First-principles data

HSE06-D3(BJ)//r²SCAN+rVV10 gives the reaction La* + 3 F* + Al(CH3)3(g) → La vacancy + LaF2(CH3)(g) + AlF(CH3)2(g) at a top La atom (originally bonded to 9 F) on LaF3(0001) (1.33 nm² cell) (remark: r2SCAN+rVV10 missed its lab check on which materials etch) an overall energy of reaction per atom etched of 6.58 eV.
RPBE//r²SCAN+rVV10 gives the reaction Hf* + 4 Cl* + 3 Hacac(g) → Hf vacancy + HfCl(acac)3(g) + 3 HCl(g) at a top Hf atom (originally bonded to 4 O and 3 Cl) on HfO2(-111) (monoclinic, chlorinated surface, 9.2 Cl/nm²) (cell area 1.31 nm²) (remark: r2SCAN+rVV10 missed its lab check on which materials etch; includes the strain of a crowded layer; may include a rearrangement of the surface) an overall energy of reaction per atom etched of -2.14 eV.
rev-vdW-DF2//r²SCAN+rVV10 predicts that the reaction Hf* + 4 F* + 2 Zn(C2H5)2(g) → Hf vacancy + HfF2(C2H5)2(g) + 2 ZnF(C2H5)(g) at a top Hf atom (originally bonded to 6 F) on amorphous HfF4 (1.39 nm² cell) (remark: r2SCAN+rVV10 missed its lab check on which materials etch; one site of one small amorphous model) has an overall energy of reaction per atom etched of 4.41 eV.
r²SCAN+rVV10 gives the reaction Zr* + 4 F* + 3 Sn(acac)2(g) → Zr vacancy + ZrF(acac)3(g) + 3 SnF(acac)(g) at a top Zr atom (originally bonded to 6 F) on ZrF4(100) in the β phase (cell area 1.54 nm²) (remark: this method missed its lab check on which materials etch) an overall energy of reaction per atom etched of 2.56 eV.
rev-vdW-DF2//r²SCAN+rVV10 gives the reaction In* + 3 F* + Ga(NMe2)3(g) → In vacancy + InF2(NMe2)(g) + GaF(NMe2)2(g) at a top In atom (originally bonded to 6 F) on (01-12) surface of InF3 (cell area 1.17 nm²) (remark: r2SCAN+rVV10 missed its lab check on which materials etch) an overall energy of reaction per atom etched of 3.91 eV.
RPBE//r²SCAN+rVV10 predicts that the etch reaction Ir(s) + 2 HCl(g) + PMe3(g) → IrCl2(PMe3)(g) + H2(g) of bulk Ir (Fm-3m) (remark: only r2SCAN+rVV10 has a lab check's verdict) has an overall energy of reaction per atom etched of 0.64 eV.
HSE06-D3(BJ)//r²SCAN+rVV10 predicts that the etch reaction ZrF4(s) + HCl(g) → ZrF3Cl(g) + HF(g) of bulk solid ZrF4 (C2/c) (remark: only r2SCAN+rVV10 has a lab check's verdict) has an overall energy of reaction per atom etched of 2.43 eV.
ωB97M-V//r²SCAN+rVV10 gives the reaction Al* + 3 F* + 2 Sn(acac)2(g) → Al vacancy + AlF(acac)2(g) + 2 SnF(acac)(g) at a top Al atom (originally bonded to 3 F and 3 O) on surface-fluorinated α-Al2O3(0001), 10.2 F nm⁻² (rebuilt surface geometry, in-plane cell area 1.37 nm²) (remark: r2SCAN+rVV10 missed its lab check on which materials etch; the starting site has a lower form; the surface has many rebuilt forms, and lower ones may exist) an overall energy of reaction per atom etched of 3.11 eV.
HSE06-D3(BJ)//r²SCAN+rVV10 gives the reaction Ga* + 3 F* + 2 Al(CH3)3(g) → Ga vacancy + GaF(CH3)2(g) + 2 AlF(CH3)2(g) at a top Ga atom (originally bonded to 3 F and 2 O) on fluorinated (010)-oriented beta-phase Ga2O3, fluorine areal density 11.6×10¹⁴ cm⁻² (cell area 1.37 nm²) (remark: r2SCAN+rVV10 missed its lab check on which materials etch; the surface is metastable, as it has a lower form) an overall energy of reaction per atom etched of 1.69 eV.
HSE06-D3(BJ)//r²SCAN+rVV10 gives the reaction Al* + 3 F* + 3 SiBr4(g) → Al vacancy + AlBr3(g) + 3 SiFBr3(g) at a top Al atom (originally bonded to 5 F) on five-coordinate site of α-AlF3(01-12) (cell area 1.92 nm²) (remark: r2SCAN+rVV10 missed its lab check on which materials etch) an overall energy of reaction per atom etched of 4.41 eV.
r²SCAN+rVV10 predicts that the reaction Sn* + 4 F* + 2 SiCl4(g) → Sn vacancy + SnF2Cl2(g) + 2 SiFCl3(g) at a top Sn atom (originally bonded to 6 F) on (001) surface of SnF4 (cell area 1.65 nm²) (remark: this method missed its lab check on which materials etch) has an overall energy of reaction per atom etched of 2.68 eV.
r²SCAN+rVV10 gives the reaction Hf* + 4 F* + 4 HBr(g) → Hf vacancy + HfBr4(g) + 4 HF(g) at a top Hf atom (originally bonded to already come out onto the surface, 6.3 Å from its site, and has 6 F) on fluorinated monoclinic HfO2(-111), with 18.3 F per nm² (in a rebuilt form of the surface, 1.31 nm² cell) (remark: this method missed its lab check on which materials etch; the surface has many rebuilt forms, and lower ones may exist; the surface is metastable, as it has a lower form) an overall energy of reaction per atom etched of 3.61 eV.
ωB97M-V//r²SCAN+rVV10 gives the reaction Zn* + 2 F* + Hhfac(g) → Zn vacancy + ZnF(hfac)(g) + HF(g) at a top Zn atom (originally bonded to 5 F) on (110) surface of ZnF2 (cell area 1.65 nm²) (remark: r2SCAN+rVV10 missed its lab check on which materials etch) an overall energy of reaction per atom etched of 3.32 eV.
RPBE//r²SCAN+rVV10 predicts that the reaction Zn* + 2 Cl* + CH3OH(g) → Zn vacancy + ZnCl(OCH3)(g) + HCl(g) at a top Zn atom (originally bonded to 4 Cl) on (100) surface of δ-ZnCl2 (cell area 1.82 nm²) (remark: r2SCAN+rVV10 missed its lab check on which materials etch) has an overall energy of reaction per atom etched of 2.18 eV.
ωB97M-V//r²SCAN+rVV10 predicts that the reaction Y* + 3 F* + 3 Hhfac(g) → Y vacancy + Y(hfac)3(g) + 3 HF(g) at a top Y atom (originally bonded to 3 O and 3 F) on F-covered bixbyite Y2O3(111) with 3.1 F atoms per nm² (cell area 1.94 nm²) (remark: r2SCAN+rVV10 missed its lab check on which materials etch) has an overall energy of reaction per atom etched of 7.01 eV.
ωB97M-V//r²SCAN+rVV10 gives the etch reaction NiCl2(s) + HI(g) → NiClI(g) + HCl(g) of bulk NiCl2 (R-3m) (remark: only r2SCAN+rVV10 has a lab check's verdict) an overall energy of reaction per atom etched of 2.44 eV.
rev-vdW-DF2//r²SCAN+rVV10 predicts that the reaction Sc* + 3 F* + PMe3(g) → Sc vacancy + ScF3(PMe3)(g) at a top Sc atom (originally bonded to 5 F) on 5-fold site on the ScF3(100) surface (cell area 1.62 nm²) (remark: not checked against measurements; the vacancy's form may be peculiar to r2SCAN+rVV10) has an overall energy of reaction per atom etched of 3.76 eV.
rev-vdW-DF2//r²SCAN+rVV10 gives the etch reaction MgCl2(s) + H(Me2amd)(g) → MgCl(Me2amd)(g) + HCl(g) (Me2amd = N,N'-dimethylacetamidinate) of bulk solid MgCl2 (R-3m) (remark: only r2SCAN+rVV10 has a lab check's verdict) an overall energy of reaction per atom etched of 2.51 eV.
ωB97M-V//r²SCAN+rVV10 predicts that the reaction Ga* + 3 F* + 2 SiI4(g) → Ga vacancy + GaFI2(g) + 2 SiFI3(g) at a top Ga atom (originally bonded to 5 F) on 5-fold site on the GaF3(01-12) surface (cell area 2.01 nm²) (remark: r2SCAN+rVV10 missed its lab check on which materials etch) has an overall energy of reaction per atom etched of 2.20 eV.
RPBE//r²SCAN+rVV10 predicts that the reaction Sn* + 4 F* + 2 H2(g) → Sn vacancy + SnH2F2(g) + 2 HF(g) at a top Sn atom (originally bonded to 5 O and 1 F) on fluorinated rutile SnO2(110) (9.3 F/nm²) (cell area 1.29 nm²) (remark: r2SCAN+rVV10 missed its lab check on which materials etch; sensitive to the slab's thickness) has an overall energy of reaction per atom etched of 3.03 eV.